Relaxed structures from a DFT study of Ti substituting for Ir at the Σ3 (112)[1-10] symmetric tilt grain boundary in CsCl-type IrAl

They can include metastable forms and reference structures, such as a clean host or a free molecule. Learned potentials proposed many of the starting structures, and made any amorphous part.

A periodic cell (Al80Ir79Ti), relaxed in r2SCAN with the first 24 atoms held:
160
Lattice="8.4672 5.1851 0 -8.4672 5.1851 0 0 0 24.7844" pbc="T T T"
Ir -2.117 1.778 0
Ir 2.117 1.778 0
Al -6.35 4.373 0
Al -2.117 4.373 0
Al 2.117 4.373 0
Al 6.35 4.373 0
Ir -2.117 6.963 0
Ir 2.117 6.963 0
Al 0 0.901 1.334
Al -4.234 6.087 1.334
Al 0 6.087 1.334
Al 4.234 6.087 1.334
Ir -4.233 3.48 1.367
Ir 0 3.48 1.367
Ir 4.233 3.48 1.367
Ir 0 8.665 1.367
Al 0 0.901 23.45
Ir -4.233 3.48 23.418
Ir 0 3.48 23.418
Ir 4.233 3.48 23.418
Al -4.234 6.087 23.45
Al 0 6.087 23.45
Al 4.234 6.087 23.45
Ir 0 8.665 23.418
Al -2.116 2.602 2.492
Al 2.117 2.602 2.493
Ir -6.351 5.202 2.521
Ir -2.117 5.203 2.521
Ir 2.116 5.202 2.522
Ir 6.35 5.202 2.522
Al -2.117 7.787 2.493
Al 2.117 7.788 2.492
Al -4.234 4.333 3.741
Al -0.001 4.333 3.744
Al 4.233 4.333 3.742
Al -0.001 9.518 3.744
Ir 0 1.736 3.775
Ir -4.234 6.923 3.778
Ir -0.001 6.921 3.775
Ir 4.233 6.922 3.773
Ir -2.117 3.464 4.973
Ir 2.118 3.463 4.976
Al -6.351 6.051 4.962
Al -2.116 6.051 4.962
Al 2.116 6.053 4.963
Al 6.351 6.053 4.963
Ir -2.118 8.648 4.976
Ir 2.116 8.649 4.974
Ir 0.001 0.001 6.194
Al -4.233 2.592 6.188
Al -0.001 2.593 6.19
Al 4.234 2.6 6.203
Ir -4.234 5.185 6.189
Ir -0.001 5.186 6.193
Ir 4.234 5.184 6.192
Al 0.001 7.778 6.19
Ir -2.117 1.727 7.407
Ir 2.116 1.724 7.406
Al -6.348 4.326 7.431
Al -2.119 4.326 7.43
Al 2.125 4.322 7.423
Al 6.343 4.322 7.423
Ir -2.115 6.91 7.406
Ir 2.118 6.912 7.407
Al 0.015 0.848 8.644
Ir -4.233 3.448 8.602
Ir -0.012 3.454 8.606
Al -4.232 6.038 8.621
Al -0.012 6.033 8.643
Al 4.235 6.033 8.63
Ir 0.013 8.64 8.606
Ir 4.235 3.429 8.661
Al -2.115 2.594 9.89
Al 2.067 2.607 9.867
Ir -6.297 5.206 9.907
Ir -2.167 5.208 9.907
Ir 2.103 5.177 9.852
Ir 6.366 5.178 9.853
Al -2.066 7.793 9.866
Al 2.115 7.779 9.89
Ir -0.017 1.697 11.014
Al -4.233 4.216 11.045
Al 4.234 4.382 11.043
Ir 0.018 6.881 11.014
Ir 4.234 6.887 11.005
Al -0.003 4.274 11.053
Al 0.002 9.459 11.053
Ti -4.235 6.941 11.227
Ir -2.103 3.375 12.396
Ir 2.115 3.372 12.379
Al -6.477 5.944 12.445
Al -1.99 5.945 12.444
Al 2.11 5.973 12.392
Al 6.359 5.973 12.392
Ir -2.122 8.556 12.379
Ir 2.091 8.56 12.397
Al 4.235 4.225 13.712
Al -4.234 4.259 13.699
Al 0 4.275 13.739
Ir -4.233 6.81 13.71
Al -0.001 9.461 13.739
Ir -0.008 1.709 13.78
Ir 0.012 6.893 13.779
Ir 4.236 6.862 13.754
Al -2.131 2.572 14.895
Al 2.125 2.576 14.883
Ir -6.337 5.163 14.933
Ir -2.128 5.164 14.934
Ir 2.119 5.15 14.912
Ir 6.351 5.15 14.913
Al -2.123 7.761 14.883
Al 2.133 7.757 14.895
Al -0.003 0.844 16.145
Al 0.006 6.029 16.145
Al 4.234 6.026 16.137
Ir -4.232 3.442 16.171
Ir -0.004 3.443 16.177
Ir 4.235 3.437 16.168
Al -4.232 6.03 16.164
Ir 0.006 8.627 16.177
Ir -2.118 1.717 17.373
Ir 2.115 1.719 17.375
Al -6.351 4.311 17.369
Al -2.115 4.312 17.369
Al 2.119 4.314 17.359
Al 6.35 4.314 17.359
Ir -2.114 6.904 17.375
Ir 2.12 6.901 17.372
Al -0.001 2.587 18.593
Ir -4.233 5.179 18.596
Ir 0.002 5.179 18.592
Ir 4.234 5.181 18.593
Al -4.233 7.776 18.591
Al 0.002 7.772 18.593
Al 4.234 7.771 18.591
Ir -0.001 10.364 18.592
Ir -2.117 3.458 19.812
Ir 2.117 3.458 19.809
Al -6.352 6.047 19.822
Al -2.115 6.047 19.821
Al 2.118 6.046 19.821
Al 6.349 6.046 19.822
Ir -2.117 8.643 19.809
Ir 2.117 8.642 19.811
Ir 0 1.732 21.009
Al -4.234 4.329 21.044
Al 0 4.329 21.041
Al 4.233 4.33 21.041
Ir -4.234 6.918 21.008
Ir 0.001 6.918 21.009
Ir 4.234 6.919 21.01
Al 0 9.514 21.041
Al -2.116 2.6 22.294
Al 2.117 2.6 22.292
Ir -6.35 5.201 22.263
Ir -2.117 5.201 22.263
Ir 2.117 5.2 22.262
Ir 6.35 5.2 22.262
Al -2.117 7.785 22.292
Al 2.117 7.785 22.293

A periodic cell (Al80Ir79Ti), relaxed in r2SCAN with the first 24 atoms held:
160
Lattice="8.4672 5.1851 0 -8.4672 5.1851 0 0 0 24.7844" pbc="T T T"
Ir -2.117 1.778 0
Ir 2.117 1.778 0
Al -6.35 4.373 0
Al -2.117 4.373 0
Al 2.117 4.373 0
Al 6.35 4.373 0
Ir -2.117 6.963 0
Ir 2.117 6.963 0
Al 0 0.901 1.334
Al -4.234 6.087 1.334
Al 0 6.087 1.334
Al 4.234 6.087 1.334
Ir -4.233 3.48 1.367
Ir 0 3.48 1.367
Ir 4.233 3.48 1.367
Ir 0 8.665 1.367
Al 0 0.901 23.45
Ir -4.233 3.48 23.418
Ir 0 3.48 23.418
Ir 4.233 3.48 23.418
Al -4.234 6.087 23.45
Al 0 6.087 23.45
Al 4.234 6.087 23.45
Ir 0 8.665 23.418
Al -2.117 2.603 2.491
Al 2.117 2.602 2.492
Ir -6.352 5.201 2.521
Ir -2.118 5.204 2.518
Ir 2.116 5.202 2.52
Ir 6.35 5.203 2.521
Al -2.117 7.787 2.491
Al 2.117 7.786 2.493
Al -4.235 4.333 3.742
Al -0.001 4.334 3.742
Al 4.232 4.33 3.738
Al -0.001 9.515 3.74
Ir -0.001 1.737 3.773
Ir -4.236 6.92 3.776
Ir -0.001 6.92 3.775
Ir 4.234 6.922 3.772
Ir -2.118 3.467 4.967
Ir 2.114 3.459 4.973
Al -6.35 6.048 4.96
Al 2.115 6.049 4.959
Al -2.117 6.051 4.962
Al 6.35 6.056 4.964
Ir -2.118 8.645 4.971
Ir 2.117 8.644 4.973
Al -4.225 2.592 6.189
Al -0.01 2.593 6.19
Ir -4.235 5.183 6.193
Ir 0.001 5.183 6.193
Ir 4.229 5.178 6.175
Al -4.231 7.777 6.199
Al -0.004 7.777 6.2
Ir 0.003 10.363 6.177
Ir -2.116 1.707 7.419
Ir 2.121 1.723 7.403
Al -6.36 4.312 7.424
Al -2.116 4.314 7.415
Al 2.127 4.313 7.423
Al 6.349 4.317 7.413
Ir -2.117 6.903 7.407
Ir 2.111 6.909 7.402
Al 0.043 0.859 8.596
Ir -4.247 3.456 8.61
Ir 0.017 3.459 8.61
Ir 4.258 3.46 8.631
Al -4.24 6.044 8.642
Al 0.007 6.046 8.643
Al 4.189 6.042 8.589
Ir -0.025 8.649 8.634
Al 2.11 2.567 9.905
Al -2.111 2.691 9.865
Ir -6.346 5.156 9.867
Ir -2.116 5.187 9.863
Ir 2.116 5.159 9.867
Al -2.117 7.752 9.906
Al 2.126 7.753 9.907
Ti 6.342 5.264 9.979
Ir -0.059 1.656 10.989
Ir 4.308 6.831 10.983
Ir -4.247 6.853 11.033
Ir 0.015 6.857 11.033
Al 4.167 4.218 11.107
Al -4.236 4.253 11.067
Al 0.004 4.258 11.067
Al 0.059 9.414 11.105
Ir -2.119 3.415 12.398
Ir 2.113 3.396 12.415
Al -6.354 5.99 12.398
Al -2.116 5.994 12.398
Al 2.124 5.991 12.397
Ir -2.12 8.598 12.386
Ir 2.111 8.581 12.414
Al 6.357 5.997 12.536
Al -4.232 4.274 13.729
Al 0 4.275 13.73
Ir 0.011 1.691 13.761
Al 4.239 4.272 13.752
Ir -4.218 6.884 13.774
Ir -0.011 6.885 13.774
Ir 4.226 6.875 13.758
Al -0.003 9.456 13.752
Al -2.116 2.579 14.893
Al 2.124 2.575 14.897
Ir -6.345 5.161 14.928
Ir -2.115 5.155 14.927
Ir 2.115 5.161 14.927
Al -2.115 7.758 14.901
Al 2.115 7.76 14.896
Ir 6.352 5.16 14.955
Al 0.009 0.853 16.149
Al -4.231 6.033 16.146
Al 0.001 6.033 16.146
Al 4.229 6.038 16.147
Ir -4.232 3.446 16.176
Ir 0.002 3.446 16.177
Ir 4.237 3.445 16.186
Ir 0 8.63 16.187
Ir -2.115 1.721 17.381
Ir 2.119 1.722 17.379
Al -6.348 4.317 17.366
Al -2.115 4.314 17.366
Al 2.117 4.317 17.366
Al 6.352 4.313 17.383
Ir -2.115 6.902 17.381
Ir 2.118 6.907 17.378
Al 0.001 2.591 18.594
Ir -8.465 5.183 18.598
Ir -4.232 5.183 18.597
Ir 0.001 5.183 18.597
Ir 4.233 5.183 18.597
Al -4.232 7.774 18.598
Al 0.001 7.774 18.598
Al 4.235 7.776 18.594
Ir -2.116 3.46 19.814
Ir 2.117 3.459 19.813
Al -6.349 6.048 19.824
Al -2.116 6.047 19.825
Al 2.117 6.048 19.824
Al 6.351 6.049 19.825
Ir -2.116 8.644 19.817
Ir 2.117 8.644 19.813
Ir 0.001 1.734 21.011
Al -4.233 4.33 21.043
Al 0 4.33 21.043
Al 4.233 4.331 21.044
Ir -4.233 6.919 21.012
Ir 0 6.919 21.012
Ir 4.234 6.919 21.011
Al 0.001 9.516 21.044
Al -2.116 2.601 22.294
Al 2.117 2.601 22.294
Ir -6.35 5.2 22.264
Ir -2.117 5.201 22.265
Ir 2.117 5.201 22.264
Ir 6.35 5.202 22.265
Al -2.117 7.785 22.296
Al 2.117 7.785 22.294

A periodic cell (Al80Ir79Ti), relaxed in r2SCAN with the first 24 atoms held:
160
Lattice="8.4672 5.1851 0 -8.4672 5.1851 0 0 0 24.7844" pbc="T T T"
Ir -2.117 1.778 0
Ir 2.117 1.778 0
Al -6.35 4.373 0
Al -2.117 4.373 0
Al 2.117 4.373 0
Al 6.35 4.373 0
Ir -2.117 6.963 0
Ir 2.117 6.963 0
Al 0 0.901 1.334
Al -4.234 6.087 1.334
Al 0 6.087 1.334
Al 4.234 6.087 1.334
Ir -4.233 3.48 1.367
Ir 0 3.48 1.367
Ir 4.233 3.48 1.367
Ir 0 8.665 1.367
Al 0 0.901 23.45
Ir -4.233 3.48 23.418
Ir 0 3.48 23.418
Ir 4.233 3.48 23.418
Al -4.234 6.087 23.45
Al 0 6.087 23.45
Al 4.234 6.087 23.45
Ir 0 8.665 23.418
Al -2.116 2.601 2.491
Al 2.117 2.601 2.492
Ir -6.351 5.201 2.522
Ir -2.117 5.202 2.518
Ir 2.117 5.201 2.521
Ir 6.35 5.202 2.52
Al -2.117 7.787 2.492
Al 2.117 7.786 2.492
Al -4.235 4.332 3.743
Al 0 4.332 3.743
Al 4.233 4.332 3.744
Al -0.001 9.517 3.744
Ir 0 1.734 3.774
Ir -4.235 6.92 3.772
Ir 0.001 6.92 3.773
Ir 4.232 6.92 3.774
Ir -2.117 3.46 4.968
Ir 2.116 3.461 4.974
Al -6.351 6.05 4.965
Al -2.117 6.046 4.952
Al 2.117 6.05 4.966
Al 6.35 6.049 4.962
Ir -2.117 8.646 4.97
Ir 2.116 8.646 4.974
Al 0 2.592 6.192
Al 4.231 2.592 6.19
Ir -4.235 5.184 6.188
Ir 0.001 5.184 6.188
Ir 4.234 5.184 6.193
Ir 8.466 5.184 6.192
Al 0.002 7.776 6.19
Al 4.233 7.777 6.192
Ir -2.117 1.725 7.402
Ir 2.116 1.723 7.411
Al -6.349 4.32 7.424
Al -2.117 4.311 7.414
Al 2.115 4.321 7.425
Al 6.35 4.328 7.426
Ir -2.117 6.899 7.387
Ir 2.118 6.908 7.411
Al -0.007 0.855 8.649
Ir -4.238 3.445 8.605
Ir 0.005 3.445 8.605
Ir 4.23 3.449 8.597
Al -4.242 6.033 8.644
Al 0.01 6.033 8.644
Al 4.241 6.039 8.65
Ir 0.003 8.633 8.597
Ir -2.116 5.14 9.838
Al -2.119 7.766 9.79
Al -2.117 2.57 9.889
Al 2.139 2.576 9.909
Ir -6.358 5.167 9.866
Ir 2.127 5.168 9.868
Ir 6.352 5.171 9.889
Al 2.094 7.76 9.909
Ir 0.017 1.727 11.027
Al -4.239 4.297 11.047
Al 0.003 4.298 11.047
Ir -4.157 6.922 11.001
Ir -0.083 6.925 11.001
Ir 4.217 6.912 11.027
Al 4.217 4.315 11.064
Al 0.02 9.504 11.058
Ir -2.123 3.346 12.393
Ir 2.051 3.429 12.392
Al -2.121 5.811 12.393
Al -6.283 6.029 12.393
Al 2.049 6.029 12.393
Al 6.346 5.952 12.394
Ti -2.116 8.399 12.392
Ir 2.166 8.616 12.393
Al -4.239 4.297 13.739
Al 0.004 4.298 13.74
Al 4.217 4.316 13.723
Al 0.02 9.504 13.728
Ir 0.018 1.727 13.759
Ir -4.156 6.923 13.785
Ir -0.081 6.926 13.784
Ir 4.217 6.912 13.758
Al -2.117 2.571 14.896
Al 2.139 2.576 14.876
Ir -2.116 5.14 14.948
Ir -6.358 5.167 14.919
Ir 2.126 5.168 14.917
Ir 6.352 5.171 14.898
Al 2.095 7.761 14.876
Al -2.118 7.767 14.995
Al -0.006 0.856 16.137
Al -4.242 6.034 16.142
Al 0.01 6.034 16.141
Al 4.241 6.04 16.136
Ir -4.239 3.446 16.18
Ir 0.005 3.445 16.18
Ir 4.23 3.449 16.189
Ir 0.003 8.634 16.189
Ir -2.117 1.726 17.383
Ir 2.116 1.723 17.374
Al -6.349 4.321 17.361
Al -2.116 4.311 17.372
Al 2.116 4.321 17.36
Al 6.351 4.328 17.36
Ir -2.116 6.899 17.398
Ir 2.118 6.908 17.374
Al -4.234 2.592 18.593
Al 0.001 2.592 18.593
Al 4.231 2.592 18.595
Ir -4.235 5.184 18.598
Ir 0.001 5.184 18.597
Ir 4.234 5.185 18.593
Ir 8.466 5.184 18.593
Al 0.002 7.776 18.595
Ir -2.117 3.46 19.817
Ir 2.117 3.461 19.811
Al -6.351 6.05 19.819
Al -2.117 6.046 19.833
Al 2.117 6.049 19.819
Al 6.35 6.049 19.823
Ir -2.117 8.646 19.814
Ir 2.116 8.645 19.81
Ir 0.001 1.734 21.01
Al -4.235 4.331 21.042
Al 0 4.331 21.042
Al 4.233 4.331 21.04
Ir -4.235 6.92 21.012
Ir 0.001 6.92 21.012
Ir 4.233 6.919 21.01
Al -0.001 9.516 21.04
Al -2.116 2.6 22.293
Al 2.117 2.601 22.292
Ir -6.35 5.201 22.263
Ir -2.117 5.201 22.266
Ir 2.117 5.201 22.263
Ir 6.35 5.202 22.264
Al -2.117 7.787 22.293
Al 2.117 7.786 22.292

A periodic cell (Al80Ir79Ti, net moment 1.9 μB), relaxed in r2SCAN with the first 24 atoms held:
160
Lattice="8.4672 5.1851 0 -8.4672 5.1851 0 0 0 24.7844" pbc="T T T"
Ir -2.117 1.778 0
Ir 2.117 1.778 0
Al -6.35 4.373 0
Al -2.117 4.373 0
Al 2.117 4.373 0
Al 6.35 4.373 0
Ir -2.117 6.963 0
Ir 2.117 6.963 0
Al 0 0.901 1.334
Al -4.234 6.087 1.334
Al 0 6.087 1.334
Al 4.234 6.087 1.334
Ir -4.233 3.48 1.367
Ir 0 3.48 1.367
Ir 4.233 3.48 1.367
Ir 0 8.665 1.367
Al 0 0.901 23.45
Ir -4.233 3.48 23.418
Ir 0 3.48 23.418
Ir 4.233 3.48 23.418
Al -4.234 6.087 23.45
Al 0 6.087 23.45
Al 4.234 6.087 23.45
Ir 0 8.665 23.418
Al -2.116 2.601 2.492
Al 2.117 2.601 2.493
Ir -6.351 5.201 2.522
Ir -2.117 5.202 2.521
Ir 2.116 5.201 2.522
Ir 6.35 5.201 2.522
Al -2.117 7.786 2.493
Al 2.117 7.787 2.492
Al -4.234 4.331 3.741
Al -0.001 4.331 3.744
Al 4.233 4.332 3.742
Al -0.001 9.517 3.744
Ir 0.001 1.735 3.775
Ir -4.234 6.921 3.777
Ir -0.001 6.92 3.775
Ir 4.233 6.921 3.772
Ir -2.116 3.461 4.973
Ir 2.117 3.461 4.975
Al -6.351 6.049 4.963
Al -2.116 6.049 4.963
Al 2.117 6.051 4.963
Al 6.351 6.051 4.963
Ir -2.118 8.646 4.975
Ir 2.116 8.646 4.974
Al 0 2.591 6.191
Al 4.234 2.597 6.201
Ir -4.233 5.18 6.187
Ir 0.001 5.183 6.193
Ir 4.234 5.184 6.189
Al 0 7.776 6.191
Al 4.234 7.774 6.188
Ir 0 10.368 6.193
Ir -2.114 1.724 7.407
Ir 2.117 1.721 7.405
Al -6.351 4.322 7.432
Al -2.115 4.321 7.431
Al 2.125 4.319 7.424
Al 6.343 4.319 7.424
Ir -2.115 6.906 7.405
Ir 2.116 6.909 7.407
Al 0.015 0.844 8.645
Ir -4.232 3.441 8.6
Ir -0.004 3.448 8.607
Ir 4.235 3.433 8.648
Al -4.232 6.035 8.614
Al -0.012 6.029 8.645
Al 4.235 6.031 8.631
Ir 0.006 8.633 8.607
Al -2.112 2.59 9.891
Al 2.087 2.601 9.876
Ir -6.305 5.194 9.898
Ir -2.159 5.196 9.897
Ir 2.105 5.177 9.856
Ir 6.364 5.178 9.856
Al -2.085 7.786 9.875
Al 2.113 7.775 9.891
Ir -0.01 1.699 11.017
Al -4.233 4.209 11.039
Al 4.234 4.352 11.043
Ir 0.011 6.884 11.016
Ir 4.234 6.879 11.011
Al -0.004 4.277 11.054
Al 0.004 9.462 11.054
Ti -4.234 6.905 11.21
Ir -2.111 3.379 12.396
Ir 2.096 3.388 12.39
Al -6.463 5.956 12.447
Al -2.004 5.957 12.447
Al 2.109 5.979 12.393
Al 6.36 5.979 12.394
Ir -2.105 8.574 12.39
Ir 2.098 8.563 12.397
Al 4.234 4.236 13.712
Al -4.234 4.277 13.695
Al -0.002 4.281 13.738
Ir -4.234 6.827 13.741
Al 0.001 9.467 13.738
Ir -0.009 1.712 13.78
Ir 0.011 6.897 13.778
Ir 4.236 6.872 13.755
Al -2.13 2.579 14.895
Al 2.126 2.582 14.884
Ir -6.342 5.165 14.935
Ir -2.124 5.166 14.935
Ir 2.119 5.159 14.915
Ir 6.349 5.16 14.916
Al -2.125 7.767 14.883
Al 2.132 7.763 14.895
Al -0.003 0.848 16.146
Al 0.006 6.033 16.145
Al 4.235 6.033 16.138
Ir -4.232 3.447 16.171
Ir -0.002 3.446 16.178
Ir 4.234 3.447 16.173
Al -4.232 6.035 16.164
Ir 0.004 8.63 16.177
Ir -2.118 1.721 17.375
Ir 2.115 1.722 17.376
Al -6.351 4.314 17.369
Al -2.115 4.315 17.369
Al 2.119 4.318 17.36
Al 6.349 4.318 17.36
Ir -2.114 6.907 17.376
Ir 2.119 6.905 17.374
Al -0.001 2.59 18.593
Al 4.234 2.594 18.591
Ir -4.233 5.182 18.596
Ir 0.002 5.183 18.593
Ir 4.234 5.185 18.595
Al 0.002 7.775 18.593
Al 4.234 7.775 18.591
Ir -0.001 10.367 18.593
Ir -2.117 3.46 19.812
Ir 2.117 3.46 19.81
Al -6.352 6.049 19.822
Al -2.115 6.05 19.822
Al 2.118 6.049 19.822
Al 6.349 6.049 19.822
Ir -2.117 8.645 19.81
Ir 2.117 8.645 19.811
Ir 0 1.734 21.009
Al -4.234 4.33 21.044
Al 0 4.33 21.041
Al 4.233 4.331 21.041
Ir -4.234 6.92 21.009
Ir 0 6.919 21.009
Ir 4.234 6.921 21.011
Al 0 9.515 21.041
Al -2.116 2.601 22.293
Al 2.117 2.601 22.292
Ir -6.35 5.201 22.263
Ir -2.117 5.202 22.263
Ir 2.117 5.201 22.263
Ir 6.351 5.201 22.262
Al -2.117 7.786 22.292
Al 2.117 7.786 22.293

A periodic cell (Al80Ir79Ti, net moment 2.5 μB), relaxed in r2SCAN with the first 24 atoms held:
160
Lattice="8.4672 5.1851 0 -8.4672 5.1851 0 0 0 24.7844" pbc="T T T"
Ir -2.117 1.778 0
Ir 2.117 1.778 0
Al -6.35 4.373 0
Al -2.117 4.373 0
Al 2.117 4.373 0
Al 6.35 4.373 0
Ir -2.117 6.963 0
Ir 2.117 6.963 0
Al 0 0.901 1.334
Al -4.234 6.087 1.334
Al 0 6.087 1.334
Al 4.234 6.087 1.334
Ir -4.233 3.48 1.367
Ir 0 3.48 1.367
Ir 4.233 3.48 1.367
Ir 0 8.665 1.367
Al 0 0.901 23.45
Ir -4.233 3.48 23.418
Ir 0 3.48 23.418
Ir 4.233 3.48 23.418
Al -4.234 6.087 23.45
Al 0 6.087 23.45
Al 4.234 6.087 23.45
Ir 0 8.665 23.418
Al -2.117 2.602 2.492
Al 2.116 2.6 2.494
Ir -6.352 5.199 2.522
Ir -2.118 5.204 2.516
Ir 2.117 5.2 2.521
Ir 6.35 5.201 2.522
Al -2.117 7.785 2.493
Al 2.117 7.785 2.494
Al -4.234 4.332 3.743
Al -0.001 4.332 3.743
Al 4.232 4.328 3.744
Al -0.001 9.513 3.744
Ir -0.001 1.734 3.773
Ir -4.236 6.918 3.776
Ir 0.001 6.918 3.775
Ir 4.234 6.919 3.773
Ir -2.117 3.467 4.963
Ir 2.113 3.455 4.973
Al -6.352 6.044 4.963
Al -2.117 6.048 4.962
Al 2.118 6.045 4.963
Al 6.35 6.053 4.97
Ir -2.118 8.64 4.972
Ir 2.119 8.64 4.973
Al -4.222 2.588 6.193
Al -0.012 2.588 6.194
Ir -4.236 5.18 6.192
Ir 0.002 5.179 6.192
Ir 4.231 5.174 6.182
Al -4.235 7.774 6.202
Al 0.002 7.773 6.202
Ir 0.002 10.359 6.181
Ir -2.117 1.712 7.416
Ir 2.112 1.715 7.402
Al -6.357 4.307 7.426
Al -2.117 4.308 7.417
Al 2.124 4.308 7.426
Al 6.351 4.311 7.413
Ir -2.116 6.896 7.405
Ir 2.122 6.899 7.403
Al 0.03 0.86 8.623
Ir 4.241 3.449 8.627
Ir -4.241 3.455 8.612
Ir 0.009 3.455 8.613
Al -4.239 6.042 8.641
Al 0.007 6.042 8.641
Al 4.206 6.044 8.625
Ir -0.006 8.635 8.626
Al -2.117 2.631 9.891
Al 2.116 2.578 9.899
Ir -6.341 5.165 9.867
Ir -2.116 5.172 9.864
Ir 2.109 5.167 9.868
Ti 6.351 5.193 9.933
Al -2.116 7.735 9.897
Al 2.118 7.763 9.9
Ir -0.009 1.7 11.02
Ir -4.243 6.87 11.034
Ir 0.009 6.87 11.034
Ir 4.242 6.886 11.021
Al -4.238 4.276 11.064
Al 0.002 4.275 11.064
Al 4.18 4.258 11.094
Al 0.05 9.443 11.094
Ir -2.124 3.42 12.404
Ir 2.123 3.408 12.415
Al -6.35 5.999 12.396
Al -2.117 5.997 12.397
Al 2.115 6 12.397
Ir -2.122 8.591 12.399
Ir 2.099 8.593 12.417
Al 6.351 5.999 12.464
Al -4.235 4.284 13.729
Al 0.001 4.284 13.729
Al 4.243 4.282 13.743
Al -0.01 9.467 13.743
Ir 0.004 1.703 13.759
Ir -4.222 6.891 13.771
Ir -0.01 6.892 13.771
Ir 4.231 6.887 13.759
Al -2.116 2.586 14.89
Al 2.121 2.583 14.893
Ir -6.35 5.17 14.925
Ir -2.116 5.165 14.928
Ir 2.118 5.17 14.925
Ir 6.351 5.171 14.94
Al -2.116 7.767 14.902
Al 2.115 7.768 14.893
Al 0.005 0.857 16.145
Al -4.233 6.038 16.144
Al 0.001 6.038 16.145
Al 4.231 6.042 16.145
Ir -4.233 3.451 16.175
Ir 0.001 3.45 16.175
Ir 4.236 3.45 16.182
Ir -0.001 8.635 16.182
Ir -2.116 1.726 17.378
Ir 2.118 1.726 17.376
Al -6.349 4.322 17.364
Al -2.116 4.32 17.364
Al 2.117 4.322 17.364
Al 6.351 4.319 17.373
Ir -2.116 6.908 17.379
Ir 2.117 6.911 17.376
Ir 0.001 0.001 18.595
Al -4.233 2.594 18.593
Al 0 2.594 18.593
Al 4.234 2.593 18.596
Ir -4.234 5.186 18.594
Ir 0.001 5.186 18.594
Ir 4.233 5.186 18.594
Al 0 7.778 18.596
Ir -2.117 3.463 19.812
Ir 2.117 3.462 19.811
Al -6.35 6.051 19.822
Al -2.117 6.05 19.823
Al 2.117 6.051 19.823
Al 6.351 6.051 19.823
Ir -2.117 8.647 19.814
Ir 2.117 8.647 19.811
Ir 0 1.736 21.01
Al -4.234 4.332 21.042
Al 0 4.332 21.042
Al 4.233 4.332 21.042
Ir -4.234 6.921 21.011
Ir 0 6.921 21.011
Ir 4.233 6.921 21.009
Al 0 9.517 21.042
Al -2.117 2.601 22.293
Al 2.117 2.601 22.293
Ir -6.35 5.201 22.263
Ir -2.117 5.202 22.263
Ir 2.117 5.202 22.263
Ir 6.35 5.202 22.263
Al -2.117 7.786 22.294
Al 2.117 7.787 22.293
